Simulation summary

Calculations on the (10-10) surface of wurtzite CdTe in P63mc (11.9 Å film) with PBE yield an ionisation energy of 5.3 eV. When CdTe (F-43m) is measured, the ionisation energy is 5.78 eV.